Calculated properties

| crystal | symmetry | system | theory | remark | result |
|---|---|---|---|---|---|
| bare (-111) surface of monoclinic ZrO2 | - | etch step *ZrCl + *O + HCl(g) → *ZrCl-Cl + *O-H, where Cl is shared with Zr (HCl splitting its H-Cl bond; once the site has reacted with 1 HCl), cell area 1.33 nm² | r2SCAN+rVV10 | not checked against measurements | reaction energy from the separated reactants to the product -0.84 eV |
| atomic Cl adsorbed on Si-terminated PtSi(011) (axes b < a < c) precovered with 5.1 F per nm² | - | 1.58 nm² cell | r2SCAN+rVV10//rev-vdW-DF2 | the same calculation in rev-vdW-DF2 missed its lab check on clean surfaces; the surface itself rearranges; the layer rearranges into a higher form than its reference, and a lower one may exist | adsorption energy E_ads (negative = bound) -2.92 eV; shift in adsorption energy vs. the clean surface (positive if weaker) 1.09 eV |
| CuAu-I ordered InGaAs2 | - | platinum-on-gallium substitution, alloy with ordered site occupancies, energetically preferred defect structure taken separately for each charge | HSE06 | not checked against measurements | minimum principal component of the elastic dipole tensor, charge state -1, Fermi level at the valence band maximum (positive for expansion) -6.7 eV; intermediate principal value of the elastic dipole tensor (positive = expansive) for charge state -1, Fermi level at the VBM 1.0 eV; highest elastic dipole principal value for the defect with charge -1, Fermi level at the top of the valence band (expansion positive) 1.0 eV |
| a-InZnO (In:Zn = 1:1) | - | O atom (bonded to 1 In and 2 Zn; 2.91 Å from the defect) at interstitial H (charge +1; as a hydroxyl; nearest metals In at 2.6 Å, In at 2.7 Å, In at 2.8 Å, Zn at 3.0 Å and In at 3.1 Å) | LAK on r2SCAN geometries | such values missed their lab check; a learned potential made the glass | electric quadrupole coupling constant C_Q of the O-17 nucleus 4.02 MHz |
| IrO2 | P42/mnm | He trapped at a vacancy of Ir, He next to 6 O, including the vacancy's formation, He taken from He gas, removed Ir referred to the pure element | RPBE on rescaled r2SCAN geometries | not checked against measurements | solution energy without ZPE correction 3.44 eV; solution energy including r2SCAN zero-point energy 3.54 eV |
| otherwise clean InP(110) | - | reaction C2H5* + H* → C2H6(g) (recombinative desorption) at two bonded surface atoms (In-C2H5 and P-H), 1.47 nm² cell | r2SCAN+rVV10 | not checked against measurements | reaction energy including product desorption -0.10 eV; energy change of reaction up to the adsorbed products -0.41 eV; desorption energy of the gaseous product 0.31 eV |
| clean (100) surface of TiN | - | Cl atom (in BCl2; bonded to B, and to Ti of the surface; one of 2 alike) of the adsorbed product of the step BCl3 → BCl2* + Cl*, adsorbed at an areal density of 0.86/nm² | RPBE ΔSCF on r2SCAN+rVV10 geometries | not checked against measurements; the product may have lower forms | ΔBE(Cl 2p3/2) vs. Cl bonded to B in BCl3(g) (adsorbate-free surface work function Φ added) -4.46 eV |
| Ru(0001), with a quarter layer of O in hcp hollows (2×2) | - | C atom (in a molecule with no bond to the surface; bonded to 3 H and Si; 3.2 Å above the adsorbate-free surface's top heavy atom; one of 2 alike) of intact adsorbed SiMe3(OMe), coverage 0.99 per nm² | r2SCAN ΔSCF on r2SCAN+rVV10 geometries | not checked against measurements | initial-state part of the C 1s shift (relative to C bonded to 3 H and Si in gaseous SiMe3(OMe), after adding the adsorbate-free surface's work function) 1.21 eV |
| wurtzite ZnO | - | barium-on-zinc substitution, defect conc. 1E20/cm³, charge 0 | HSE06 (partly with r2SCAN force constants) + T-matrix and Boltzmann transport | the same calculation in r2SCAN missed its lab check; the longest shear waves are probably too slow | average inverse relaxation time for phonon-defect scattering at 0.5 THz (force-constant change ΔK only) 0.097 ns⁻¹; average inverse relaxation time for phonon-defect scattering at 1 THz (force-constant change ΔK only) 1.8 ns⁻¹ |
| transformation of H3PO4 + Sn(OH)3(OSiF3) into SiF3(OP(O)(OH)2) + Sn(OH)4 with H2O as the solvent | - | non-ionized species at 1 mol·L⁻¹ in pure water, solvent not modeled explicitly | ωB97M-V/C-PCM//B3LYP-D4 | checked against only a few measurements | G(products) − G(reactants) at 25 °C 25.1 kJ mol⁻¹ |
| clean Si(001)-(2×1) surface | - | reaction SiHCl3(g) → SiCl3* + H* (dissociative adsorption) at facing atoms of two dimer rows (bare Si and bare Si), simulation cell of area 2.36 nm² | r2SCAN+rVV10 | a bare dimer is flat rather than buckled in some state | length of the new Si-Si bond in the product 2.34 Å; d_H–Si (newly formed bond, final state) 1.49 Å |
| rutile SnO2 | - | nickel interstitial, q = +2, S = 2/2, without phonon–carrier scattering, orientational average | PBEsol (partly with r2SCAN force constants) + T-matrix and Boltzmann transport | the same calculation in r2SCAN missed its lab check on dopants that give free carriers; the defect's scattering is probably a little low; leaves out scattering by the defect's spin or reorientation | lattice thermal conductivity at 300 K for a defect concentration of 1 × 10¹⁷ cm⁻³ 38.3 W m-1 K-1; κL at 300 K with 1 × 10¹⁸ defects/cm³ 38.2 W m-1 K-1; lattice thermal conductivity κl (300 K, 1e19 defects/cm³) 36.6 W m-1 K-1; lattice thermal conductivity at 300 K for a defect concentration of 1 × 10²⁰ cm⁻³ 27.6 W m-1 K-1; κ_lat(300 K) at a defect concentration of 1×10²¹ cm⁻³ 13.0 W m-1 K-1 |
| gaseous CuCl(PMe3) | - | name: chloro(trimethylphosphine)copper | CCSD(T)//ωB97X-D3(BJ) | not checked against measurements; the ion is at best metastable; a dipole-bound anion wouldn't show in this basis | AEA -0.62 eV |
| Nb in place of one Ti atom 1.3 Å below the Al-terminated Al3Ti(110) surface | - | - | rev-vdW-DF2 | this method missed its lab check on pure metals | ΔE_sub (Nb from Nb(s), Ti to Ti(s)) -0.08 eV; segregation energy relative to the equivalent site 4.0 Å below the surface (negative if this site is favored) -0.02 eV |
| amorphous multicomponent oxide with In, Ga and Zn cations in a mole ratio of 2:2:1 | - | O atom (neighbours Ga at 1.83 Å (which has 4 O), Zn at 1.99 Å (4 O), In at 2.18 Å (6 O)), defect-free, melt-quenched sample 8, broadened by 1 eV, energy scale aligned to the experimental peak of ZnO | r2SCAN with half a core hole | not checked against measurements; a learned potential made the glass | O K-edge absorption cross section at the 1st of 2 peaks 0.95 Mb; oxygen K-edge photoabsorption cross section at peak 2 of 2 1.12 Mb |
| bare Al(111) slab | - | N atom (in C6H18N3Sn; bonded to 2 C and Sn) of reacted Sn(NMe2)4 (split into C6H18N3Sn (on Al) and C2H6N (on Al)), adsorbed at an areal density of 0.91/nm² | PBEsol ΔSCF on r2SCAN+rVV10 geometries | not checked against measurements; other products may be lower; the hole is probably overscreened in this small cell; a charge-transfer final state, so the main line may lie higher | Fermi-referenced nitrogen 1s binding energy plus the adsorbate-free surface's work function, minus the 1s binding energy of nitrogen bonded to 2 C and Sn in gaseous Sn(NMe2)4 -1.53 eV |
| reaction Ni(iPr-dad)2* → Ni(iPr-dad)* + iPr-dad* on Ni/Si-terminated NiSi(111) precovered with 3.9 CH3 per nm² | - | 1.54 nm² cell, iPr-dad: 1,4-diisopropyl-1,4-diazabutadiene | rev-vdW-DF2 | DFT didn't follow the whole path | r(Ni···N) of the scissile bond in the transition structure 2.83 Å; ν_imag of the transition state (magnitude, slab frozen) 17 cm-1; total net Bader charge of the adsorbed species in the TS geometry -0.66 e; ΔZPE‡ (forward) -0.07 eV |
| oxygen interstitial in the subsurface region of Ir(111) | - | oxygen overlayer of 15.5 atoms/nm² (9 per cell), most loosely bound atom at its most stable interstitial site 2.15–4.3 Å deep, others left adsorbed | rev-vdW-DF2 | - | lowest of the three vibrational frequencies of O (host atoms fixed) 640 cm-1; O local vibrational mode (LVM) frequency, middle of three, host frozen 645 cm-1; O vibrational frequency (highest of three modes, frozen lattice) 652 cm-1 |
| bare GaN(10-10) | - | F atom (bonded to Mo; F-Mo 1.82 Å; one of 2 alike) of intact adsorbed MoF6, coverage 1.01 per nm² | r2SCAN ΔSCF on r2SCAN+rVV10 geometries | not checked against measurements; less sure, as electrons probably drifted into a level that the hole pulls down | F 1s core-level shift (CLS) from the line of F bound to Mo in gas-phase MoF6 -3.19 eV; core-hole screening part of the F 1s CLS relative to F bonded to Mo in an isolated MoF6 molecule -2.07 eV |
| H/Si0.5Ge0.5(100)-(2×1) at a coverage of one H on each dimer atom | - | etch step (*Ge)(*Si)(*SiH)Ge(OH) + H2O(g) + H2O(g) → (*Si)(*SiH)Ge(OH)2 + *GeH + H2O(g) (H2O breaking the Ge-Ge back bond, with a second H2O as the proton's relay), Ge site, starting neighbours O 1.81 Å, Si 2.40 Å, Si 2.47 Å, Ge 2.45 Å, the 2.45 Å bond breaks, 1.22 nm² surface cell | HSE06-D3(BJ)//r2SCAN+rVV10 | r2SCAN+rVV10 missed its lab check on barriers; one random arrangement of the alloy | activation barrier relative to the adsorbed reactants 2.21 eV; TS energy relative to isolated reactants 1.30 eV; reverse activation energy relative to the adsorbed products 1.07 eV |
| the aqueous cleavage of the Si-Si bond of SiH(NH2)2-SiH3 (a cluster model of silicon-rich nitride) by water | - | 3 further explicit waters, in pure water, associative path | r2SCAN-D4/SMD//B3LYP-D4 | this method missed its lab check; the change with temperature is unreliable | log₁₀(k_TST/s⁻¹) per bond (pure H₂O, 80 °C) 3.0; log₁₀(k_TST/s⁻¹) per bond (pure H₂O, 160 °C) 3.3 |
| amorphous multicomponent oxide with In, Ga and Zn cations in a mole ratio of 1:1:4 | - | Zn atom (bonded to 3 O; to 4 O without the defect; 1.71 Å from the defect) at an O vacancy with one H 3.0 Å away (charge -1; as H on metal; the missing O was bonded to 1 In and 2 Zn; the metals nearest to the vacant site are In at 1.5 Å, Zn at 1.7 Å, Zn at 2.6 Å, Ga at 3.1 Å and Zn at 3.1 Å) | LAK on r2SCAN geometries | such values missed their lab check; a learned potential made the glass; metals trap two of the electrons, and in HSE06 such forms are almost never as stable as charge +1 | ⁶⁷Zn C_Q 14.3 MHz |
| ZnInGaO4 | R3m, rhombohedral | cobalt-on-zinc substitution, ordered structure, neutral charge state, 3 unpaired electrons, defect concentration 1×10²⁰ cm⁻³ | PBEsol (partly with r2SCAN force constants) + T-matrix and Boltzmann transport | the same calculation in r2SCAN missed its lab check; leaves out scattering by the defect's spin or reorientation; the real, disordered material conducts heat much less well; sensitive to a small gap between the defect's levels | average inverse relaxation time for phonon-defect scattering at 0.5 THz (force-constant change ΔK only) 0.00056 ns⁻¹; average inverse relaxation time for phonon-defect scattering at 1 THz (force-constant change ΔK only) 0.011 ns⁻¹; average inverse relaxation time for phonon-defect scattering at 1.5 THz (force-constant change ΔK only) 0.075 ns⁻¹; average inverse relaxation time for phonon-defect scattering at 2 THz (force-constant change ΔK only) 0.28 ns⁻¹; average inverse relaxation time for phonon-defect scattering at 3 THz (force-constant change ΔK only) 5.6 ns⁻¹; average inverse relaxation time for phonon-defect scattering at 4 THz (force-constant change ΔK only) 5.3 ns⁻¹ |
| a-InZnO (In:Zn = 1:2) | - | O atom (bonded to 1 In and 3 Zn; 2.98 Å from the defect) at an O vacancy holding one H (charge +1; as H on metal; the missing O was bonded to 1 In and 3 Zn; nearest metals Zn at 1.9 Å, Zn at 1.9 Å, In at 2.4 Å, Zn at 2.8 Å and In at 3.0 Å) | LAK on r2SCAN geometries | such values missed their lab check; a learned potential made the glass; includes a lasting rearrangement of the glass | electric quadrupole coupling constant C_Q of the O-17 nucleus -1.91 MHz |